Simulation summary

Crystal	Space group	Case	Theory	Remark	Substitution energy E_sub [eV]
PtTe	R-3m	substitutional Be impurity at the Pt site (Be_Pt), substituted fraction x = 1/14	r2SCAN	doubtful: it includes the strain energy of another functional's geometry	1.41
WC-type MoN	P-6m2	substitutional Na impurity at the Mo site (Na_Mo), substituted fraction x = 1/27	LDA	doubtful: it includes the strain energy of another functional's geometry	-0.32
Rh3Si	I4/mcm	substitutional Al impurity at the Si site (Al_Si), substituted fraction x = 1/8	r2SCAN	-	0.23
gray As	R-3m	Si at a substitutional site (Si_As), substituted fraction x = 1/54	HSE06+D3(BJ)	doubtful: it includes the strain energy of another functional's geometry	-0.20